Computed values

r2SCAN+SOC gives Ba3TeS2 in P-3m1 a undoped conductivity over relaxation time (900 K) of 0.00030 ×10¹⁸ per Ω m s. r2SCAN+rVV10 and r2SCAN predicts that orthorhombic CrO3 in #40 has a largest longitudinal e of 0.24 C/m², a size of hydrostatic d of 0.7 pC/N, a largest thickness coupling k2 of 5.1 % and a largest clamped film e31f of 0.31 C/m².